[r2SCAN] tetragonal LaRhSiN (#129), neutral V_La defect, supercell size: 32 atoms: maximum displacement of a host atom from its unrelaxed position = 0.188 angstrom
[r2SCAN] Ca2PdZn7 (P-4m2), neutral B interstitial, 30-atom cell: maximum displacement of a host atom from its unrelaxed position = 0.313 angstrom
[r2SCAN] tetragonal TiCu2Al (#99), neutral V_Cu defect (next to 1 Al, 4 Cu and 4 Ti), supercell size: 48 atoms: maximum displacement of a host atom from its unrelaxed position = 0.186 angstrom
[PBEsol] orthorhombic CuInCrS4 (#74), neutral Cr_i defect, supercell size: 28 atoms: maximum displacement of a host atom from its unrelaxed position = 0.321 angstrom
[r2SCAN] AgGeAsO5 (C2/c), neutral H interstitial, 32-atom cell: maximum displacement of a host atom from its unrelaxed position = 0.141 angstrom
[r2SCAN] monoclinic Cd4SSe3 (#12), neutral H_i defect, supercell size: 32 atoms: maximum displacement of a host atom from its unrelaxed position = 0.349 angstrom
[r2SCAN] Sc12TiAl3 (P4/mmm), neutral Al interstitial, 32-atom cell: maximum displacement of a host atom from its unrelaxed position = 0.730 angstrom
[r2SCAN] tetragonal Cd2SSe (#141), neutral Cd_i defect, supercell size: 32 atoms: maximum displacement of a host atom from its unrelaxed position = 0.584 angstrom
[HSE06] orthorhombic La2HfZrO7 (#74), neutral Hf_i defect, supercell size: 44 atoms: maximum displacement of a host atom from its unrelaxed position = 0.475 angstrom
[r2SCAN] orthorhombic Fe14ZnGe (#65), neutral V_Fe defect (site 6 of 6), supercell size: 32 atoms: maximum displacement of a host atom from its unrelaxed position = 0.215 angstrom
[r²SCAN+D3(BJ)] In7GaSe6S2 (Pm), neutral O interstitial, 32-atom cell: maximum displacement of a host atom from its unrelaxed position = 0.622 angstrom
[r2SCAN] rhombohedral GeSi13 (#146), neutral Si_i defect, supercell size: 28 atoms (remark: doubtful: the result may have an error that comes from the set-up or the analysis): maximum displacement of a host atom from its unrelaxed position = 2.131 angstrom